RbK2LaBr6 (#146), -0.5% biaxial strain in the (0001) plane by DFT-r2SCAN => calculated smallest direct gap 4.577 eV
monoclinic LaLu<sub>3</sub>N<sub>2</sub>Se<sub>2</sub>F<sub>2</sub> (#8), biaxially strained by -1% in the (010) plane by DFT-HSE06 => calculated smallest direct gap 2.869 eV
Rb2CdF2Br2 (I4/mmm), on the lattice of Rb2CdF2Cl2 by B3LYP+SOC => calculated smallest direct gap 4.618 eV
Ga2O3 (R3m) by DD-RSH-CAM => calculated smallest direct gap 4.957 eV; vs experiment: Ga2O3 (β, C2/m): smallest direct gap = 4.9 eV (ARPES)
rhombohedral aluminium monoselenide (#160) by vdW-DF-C09 => calculated smallest direct gap 2.106 eV
monoclinic C<sub>2</sub>H<sub>6</sub>Zn (#14), P = 2 GPa by HSE06+D3 => calculated smallest direct gap 5.683 eV
rhombohedral InAlSe<sub>3</sub> (#155) by N12-SX => calculated smallest direct gap 1.204 eV
tetragonal Al<sub>2</sub>SiSe (#122) by DD-RSH-CAM => calculated smallest direct gap 1.966 eV